DFT results

compound, symmetry, functional, remark, result
CsLiZnTe2, #156, r²SCAN, doubtful, mean clamped-ion dielectric constant 5.506; direction-averaged n(0) 2.347
Zr2V2W3, #166, HSE, -, V/N 16.6 Å³ per atom